| Compound | Symmetry | Case | Functional | Remark | Result |
|---|---|---|---|---|---|
| beta-silicon nitride | - | V_N-Mg_Si pair, charge -2, spin 1/2, on the N site with 3 Si at a mean 1.73 Å, about Cs symmetry, nucleus: N with 3 Si at 1.72 to 1.77 Å, 3.59 Å from the atom with the most spin, mean of 2 alike | r2SCAN on HSE06 geometries | in a test radical the isotropic part was over 25% off the all-electron value | isotropic ¹⁴N hfcc 10.4 MHz; b(¹⁴N) in A∥ = a + 2b 0.82 MHz |
| wurtzite aluminum nitride | - | Si_N center, charge +1, spin 1, about Cs symmetry, nucleus: N with 4 Al at 1.86 to 1.90 Å, 3.04 Å from the atom with the most spin, mean of 2 alike | DFT-HSE06 | - | isotropic ¹⁴N hfcc 8.12 MHz; b(¹⁴N) in A∥ = a + 2b 2.25 MHz; quadrupolar coupling constant C_Q for nitrogen-14 0.26 MHz; asymmetry parameter of the electric-field-gradient (EFG) tensor 0.79; net spin within the atom's Voronoi cell 0.087 electrons; s-projected spin magnetization within the atom's PAW sphere 0.006 electrons |
| Si2N2O | Cmc21 | vacancy of Si, charge +1, spin 1/2, about C1 symmetry, nucleus: N with 3 Si at 1.72 Å, 2.77 Å from the atom with the most spin | r2SCAN on HSE06 geometries | the state is in doubt; in a test radical the isotropic part was over 25% off the all-electron value | isotropic ¹⁴N hfcc 0.25 MHz; b(¹⁴N) in A∥ = a + 2b 1.08 MHz |
| wurtzite GaN | P63mc | Sb on N's site, charge +2, spin 1, about C1 symmetry, nucleus: N with 4 Ga at 1.91 to 1.98 Å, 3.17 Å from the atom with the most spin | DFT-HSE06 | the ground state is unsure | isotropic ¹⁴N hfcc 5.80 MHz; b(¹⁴N) in A∥ = a + 2b 2.47 MHz; quadrupolar coupling constant C_Q for nitrogen-14 0.72 MHz; asymmetry parameter of the electric-field-gradient (EFG) tensor 0.31; net spin within the atom's Voronoi cell 0.093 electrons; s-projected spin magnetization within the atom's PAW sphere 0.005 electrons |
| h-BN | P63/mmc | vacancy of N, at the measured lattice, charge 0, spin 1/2, about Cs symmetry, nucleus: N with 3 B at 1.44 to 1.45 Å, 4.38 Å from the atom with the most spin, mean of 2 alike | DFT-HSE06 | - | isotropic ¹⁴N hfcc 1.58 MHz; b(¹⁴N) in A∥ = a + 2b 0.43 MHz; quadrupolar coupling constant C_Q for nitrogen-14 -0.09 MHz; net spin within the atom's Voronoi cell 0.009 electrons; s-projected spin magnetization within the atom's PAW sphere 0.001 electrons; net p-electron spin within the atom's projector augmented-wave sphere 0.004 electrons |